First-principles data

| Compound | Space group | Case | Theory | Remark | Bond distance r_Li–F (bond with the largest elongation, ε_tensile = 15%) [Å] | Bond distance r_Li–F (bond with the largest elongation, ε_tensile = 17.5%) [Å] | Bond distance r_Li–F (bond with the largest elongation, ε_tensile = 20%) [Å] | Bond distance r_Li–F (bond with the largest elongation, ε_tensile = 22.5%) [Å] | Bond distance r_Li–F (bond with the largest elongation, ε_tensile = 25%) [Å] | Bond distance r_Li–F (bond with the largest elongation, ε_tensile = 27.5%) [Å] |
|---|---|---|---|---|---|---|---|---|---|---|
| cubic lithium fluoride | Fm-3m, cubic | stretched along [110], otherwise unconstrained | DFT-r2SCAN | past the first instability in r2SCAN | 2.151 | 2.180 | 2.211 | 2.241 | 2.272 | 2.305 |